anatase TiO2 with 2 La for Ti and 2 interstitial H in 8 formula units, lowest arrangement found, stress-free, space group P-1, the ideal anatase cell's axes a ≤ b by r2SCAN+rVV10 (remark: this method missed its lab check; the anatase cell is partly reconstructed) -> soft-mode frequency along the a axis 250 cm⁻¹, soft TO mode frequency for E ∥ b 240 cm⁻¹, c-axis soft-mode frequency 153 cm⁻¹, soft-mode share of the a-axis lattice permittivity 0.25, proportion of the ionic dielectric response along b arising from the soft phonon 0.38, proportion of the ionic dielectric response along c arising from the soft phonon 0.19
rutile-structured TiO2 with 2 yttrium substituted for titanium and 1 missing oxygen atom per 8 formula units, lowest-energy configuration found, (001) film under 0% biaxial strain, space group Imm2, ideal rutile axes with a ≤ b by DFT (PBEsol) (remark: the same calculation in r2SCAN+rVV10 missed its lab check; r2SCAN+rVV10 missed a lab check of how strain shifts anatase's soft mode; undoped rutile TiO2 comes out much too soft) -> soft-mode frequency along the a axis 244 cm⁻¹, soft TO mode frequency for E ∥ b 244 cm⁻¹, c-axis soft-mode frequency 120 cm⁻¹, soft-mode share of the a-axis lattice permittivity 0.32, proportion of the ionic dielectric response along b arising from the soft phonon 0.32, proportion of the ionic dielectric response along c arising from the soft phonon 0.27
anatase TiO2 with 3 Ga for Ti and 1 interstitial Ga in 16 formula units, lowest arrangement found, stress-free, space group P1, the ideal anatase cell's axes a ≤ b by DFT (PBEsol) (remark: the same calculation in r2SCAN+rVV10 missed its lab check; the cell is polar, so this may be a frozen ferroelectric's response) -> soft-mode frequency along the a axis 246 cm⁻¹, soft TO mode frequency for E ∥ b 128 cm⁻¹, c-axis soft-mode frequency 265 cm⁻¹, soft-mode share of the a-axis lattice permittivity 0.32, proportion of the ionic dielectric response along b arising from the soft phonon 0.11, proportion of the ionic dielectric response along c arising from the soft phonon 0.15
perovskite-type NaTaO3, (001) film at +3% biaxial strain, space group Cc, pseudocubic axes a ≤ b by DFT (PBEsol) (remark: the same calculation in r2SCAN+rVV10 missed its lab check; the cell is polar, so this may be a frozen ferroelectric's response; r2SCAN+rVV10 missed a lab check of how strain shifts anatase's soft mode; the soft mode is very sensitive to the pseudopotentials) -> soft-mode frequency along the a axis 61 cm⁻¹, soft TO mode frequency for E ∥ b 61 cm⁻¹, c-axis soft-mode frequency 45 cm⁻¹, soft-mode share of the a-axis lattice permittivity 0.41, proportion of the ionic dielectric response along b arising from the soft phonon 0.42, proportion of the ionic dielectric response along c arising from the soft phonon 0.30
anatase TiO2, (112) film at +1% biaxial strain, space group C2/c, the ideal anatase cell's axes a ≤ b by DFT-LDA (remark: the same calculation in r2SCAN+rVV10 missed its lab check; r2SCAN+rVV10 missed a lab check of how strain shifts anatase's soft mode) -> soft-mode frequency along the a axis 236 cm⁻¹, soft TO mode frequency for E ∥ b 236 cm⁻¹, c-axis soft-mode frequency 341 cm⁻¹, soft-mode share of the a-axis lattice permittivity 0.41, proportion of the ionic dielectric response along b arising from the soft phonon 0.41, proportion of the ionic dielectric response along c arising from the soft phonon 0.99
perovskite SrTiO3:Zr (1 Zr_Ti per 4 f.u.), P1 phase, (111) thin film with 0% in-plane biaxial strain, axes apc ≤ bpc ≤ cpc by DFT-LDA (remark: the same calculation in r2SCAN+rVV10 missed its lab check; for one orientation of the dopants; the cell is polar, so this may be a frozen ferroelectric's response; r2SCAN+rVV10 missed a lab check of how strain shifts anatase's soft mode; omits the quantum motion that keeps real SrTiO3 non-polar) -> soft-mode frequency along the a axis 87 cm⁻¹, soft TO mode frequency for E ∥ b 91 cm⁻¹, c-axis soft-mode frequency 53 cm⁻¹, soft-mode share of the a-axis lattice permittivity 0.69, proportion of the ionic dielectric response along b arising from the soft phonon 0.46, proportion of the ionic dielectric response along c arising from the soft phonon 0.15
perovskite CaTiO3 with 1 Ti replaced by Nb and 1 O by N in a supercell of 8 formula units, zero-stress geometry in P1, lowest-energy atomic arrangement found, axes chosen so that apc ≤ bpc ≤ cpc by r2SCAN+rVV10 (remark: this method missed its lab check; functionals disagree on how polar it is; the cell is polar, so this may be a frozen ferroelectric's response) -> soft-mode frequency along the a axis 81 cm⁻¹, soft TO mode frequency for E ∥ b 81 cm⁻¹, c-axis soft-mode frequency 113 cm⁻¹, soft-mode share of the a-axis lattice permittivity 0.28, proportion of the ionic dielectric response along b arising from the soft phonon 0.26, proportion of the ionic dielectric response along c arising from the soft phonon 0.19
rutile-phase TiO2 with 1 substitutional Hf on the Ti sublattice per 8-formula-unit supercell, (110)-oriented film, pseudomorphic on RuO2, P1 symmetry, axes of the ideal rutile cell with a ≤ b by DFT-LDA (remark: the same calculation in r2SCAN+rVV10 missed its lab check; functionals disagree on how polar it is; for one orientation of the dopants; the cell is polar, so this may be a frozen ferroelectric's response; r2SCAN+rVV10 missed a lab check of how strain shifts anatase's soft mode; undoped rutile TiO2 comes out much too soft) -> soft-mode frequency along the a axis 44 cm⁻¹, soft TO mode frequency for E ∥ b 34 cm⁻¹, c-axis soft-mode frequency 34 cm⁻¹, soft-mode share of the a-axis lattice permittivity 0.15, proportion of the ionic dielectric response along b arising from the soft phonon 0.11, proportion of the ionic dielectric response along c arising from the soft phonon 0.24